First-principles data

With DFT (r2SCAN), we obtain for FePd7Be8 (space group #221) a net magnetic moment μ of 0.0 Bohr magnetons per atom.